Calculated properties

WOBr3 [P42/mnm] by DFT-r2SCAN -> electronic part of the relative permittivity (ε_el) 5.69, lowest optical phonon frequency -41 1/cm, highest zone-centre vibrational frequency including the LO shift 741 1/cm, greatest of the three principal refractive indices 2.75, largest principal Born effective charge of W 11.81 e
V2MoO8 [Pmn21] by DFT-r2SCAN -> electronic part of the relative permittivity (ε_el) 5.30, lowest optical phonon frequency -250 1/cm, highest zone-centre vibrational frequency including the LO shift 1067 1/cm, greatest of the three principal refractive indices 2.58, largest principal Born effective charge of V 10.78 e
Ti2O3(C2O4) [P-1] by DFT-r2SCAN -> electronic part of the relative permittivity (ε_el) 4.61
Rb2I6BrCl [P1] by DFT-r2SCAN -> electronic part of the relative permittivity (ε_el) 4.16